{"formula": "reaction IrF6* + Si* → IrF5* + SiF* on Si-terminated IrSi(011) (axes b < a < c)", "xc": "harmonic transition-state theory on RPBE//rev-vdW-DF2", "remark": "the path may rise further; only an estimate, as no saddle converged; further bonds break past the saddle", "lg(kf/s⁻¹) at 200 °C, site-normalised, unit coverages": 9.1, "lg(kf/s⁻¹) at 300 °C, site-normalised, unit coverages": 9.7, "lg(kf/s⁻¹) at 400 °C, site-normalised, unit coverages": 10.2, "log10 of the reverse rate constant in s⁻¹ at 300 °C, per site at unit coverages": -8.7}
{"formula": "gas-phase reaction Pt(CH2CHCH2)2 → Pt + CH2CHCH2CH2CHCH2", "xc": "ωB97M-V//PBE0-D3(BJ)", "remark": "this method missed its lab check on main-group barriers; the saddle lies below the separated products; the products need a change of spin", "ΔH‡ at 298 K for one step [kJ mol⁻¹]": 234.1}
{"formula": "the reaction Al(EtCp)* → Al* + (EtCp)* on Al-terminated RuAl(100)", "xc": "rev-vdW-DF2", "remark": "this method puts whole depositions too far uphill", "ΔE of reaction with adsorbates at infinite separation [eV]": -0.33}
{"formula": "Al3 Sc1", "sg": "Pm-3m", "case": "0.2 at.% excess Al", "xc": "PBEsol + transition-state theory with r2SCAN vibrations", "remark": "the same calculation in r2SCAN missed its lab check on diffusion in compounds; a lower path may exist", "activation energy for net-transport (not tracer) diffusion of Al at 300 °C [eV]": 2.70, "log10 of the mass-transport (non-tracer) diffusion coefficient of Al in cm²/s at 100 °C": -36.9, "log10 of the mass-transport (non-tracer) diffusion coefficient of Al in cm²/s at 300 °C": -24.2, "log10 of the mass-transport (non-tracer) diffusion coefficient of Al in cm²/s at 400 °C": -20.7}